crystal, symmetry, case, method, result
Zr₂InC, R3̄m, "Mg_{In} defect, 1 in 7", HISS, DOS within ~0.4 eV of EF 0.269 states/eV per atom
SrCaS2, I41/amd, -, MACE-MPA-0 (machine-learned potential), elastic tensor component C44 29.97 GPa; highest Gamma-point phonon wavenumber of the calculated cell 217.1 1/cm; Poisson's ratio (Hill) 0.228; longitudinal wave velocity of the polycrystalline aggregate 5.733 km s⁻¹; transverse acoustic velocity vT in polycrystalline form 3.404 km s⁻¹; Debye temperature from elastic constants 380.5 K
ZrTiNbN₃, I4mm, -, DFT-PBEsol, elastic tensor component C33 566.0 GPa; elastic tensor component C44 120.1 GPa; Poisson's ratio (Hill) 0.265; longitudinal wave velocity of the polycrystalline aggregate 8.342 km s⁻¹; transverse acoustic velocity vT in polycrystalline form 4.718 km s⁻¹; Debye temperature from elastic constants 710.7 K
RbAlC₂O₆, R3̄, "Ge_{Al} defect, 1 in 4", DD-RSH-CAM, calculated largest energy gap near the Fermi level 4.407 eV; calculated HOMO-LUMO gap 3.531 eV; total spin moment per cell 1 μB; largest local magnetic moment (spin contribution) 0.337 μB